{"compound": "zinc-blende GaSb", "space_group": "F-43m", "system": "interstitial H, charge +1", "method": "r2SCAN", "distance from H to Sb (the nearest Sb) [Å]": 1.77, "distance from H to Ga (the nearest Ga) [Å]": 1.80, "distance from H to Sb (the 2nd to 4th nearest Sb) [Å]": 3.42, "distance from H to Ga (the 2nd to 4th nearest Ga) [Å]": 3.48}